compound; space group; case; method; remark; result
baddeleyite-type HfO2; -; Si_Hf-Zr_Hf complex, charge +1, spin 1/2, about C1 symmetry; DD-PBE0 on HSE06 geometries; -; "spin population summed over all Hf atoms -0.02 electrons; spin population summed over all O atoms 1.03 electrons; spin population summed over all Si atoms -0.01 electrons; spin population summed over all Zr atoms 0.00 electrons"
HfZrO4; Pc; Ti on Hf's site next to Y on Zr's site, polar orthorhombic phase, Hf and Zr in alternate (001) planes, charge 0, spin 1/2, about C1 symmetry; HSE06; a lower, rearranged state exists; "spin population summed over all Hf atoms -0.01 electrons; spin population summed over all O atoms 1.06 electrons; spin population summed over all Ti atoms -0.05 electrons; spin population summed over all Y atoms 0.00 electrons; spin population summed over all Zr atoms -0.01 electrons"